PBEsol+DMFT run on CrZrAs2 [P-3m1, no. 164] finished: largest lasting moment of a d shell in the paramagnet = 3.227 μB, largest instantaneous moment of a d shell = 3.487 μB
PBEsol run on Mg2SiGePSb3 [P1] finished: bulk modulus = 50 GPa
PBEsol run on YCuSSe [P3m1, no. 156] finished: calculated band gap = 1.12 eV
HSE06 run on CsLiI2 [P4/nmm, no. 129] finished: formation energy = -1.58 eV per atom